{"formula": "the gas-phase dissociative ionization e⁻ + SiHF2I → SiF2I⁺ + H + 2 e⁻", "xc": "B2GP-PLYP-D3(BJ)//ωB97X-D3(BJ)", "remark": "not checked against measurements", "thermochemical threshold at 0 K [eV]": 11.95}
{"formula": "gas-phase dissociative electron attachment e⁻ + MgH(iPr) → MgH⁻ + iPr", "xc": "ωB97M-V//ωB97X-D3(BJ)", "remark": "not checked against measurements", "thermochemical threshold at 0 K [eV]": 1.38}
{"formula": "gas-phase ion-pair formation e⁻ + PdCp(allyl) → Pd(allyl)⁺ + Cp⁻ + e⁻", "xc": "B2GP-PLYP-D3(BJ)//ωB97X-D3(BJ)", "remark": "not checked against measurements", "thermochemical threshold at 0 K [eV]": 7.86}
{"formula": "the gas-phase ion-pair formation e⁻ + MoCp(OH) → Mo(OH)⁺ + Cp⁻ + e⁻", "xc": "CCSD(T)//ωB97X-D3(BJ)", "remark": "not checked against measurements; some of this molecule's thresholds have a large triples correction", "thermochemical threshold at 0 K [eV]": 10.02}
{"formula": "gas-phase dissociative ionization e⁻ + Mg(NMe2) → Mg + NMe2⁺ + 2 e⁻", "xc": "r²SCAN-D4//ωB97X-D3(BJ)", "remark": "not checked against measurements; a ground state's spin is unsure; the ion is taken intact, though it has a lower isomer", "thermochemical threshold at 0 K [eV]": 9.95}
{"formula": "Ir(CO)(NO)⁺ + CO + 2e⁻ channel in electron ionization of gas-phase Ir(CO)2(NO)", "xc": "B2GP-PLYP-D3(BJ)//ωB97X-D3(BJ)", "remark": "not checked against measurements; spin-contaminated", "thermochemical threshold at 0 K [eV]": 10.88}
{"formula": "CoI + O⁺ + 2e⁻ channel in the electron ionization of gas-phase CoOI", "xc": "ωB97M-V//ωB97X-D3(BJ)", "remark": "not checked against measurements; unsure, as CCSD(T) disagrees", "thermochemical threshold at 0 K [eV]": 17.55}
{"formula": "gas-phase dissociative attachment (e + Pd(OAc)2 → OAc⁻ + Pd(OAc))", "xc": "ωB97M-V//ωB97X-D3(BJ)", "remark": "not checked against measurements", "thermochemical threshold at 0 K [eV]": 0.16}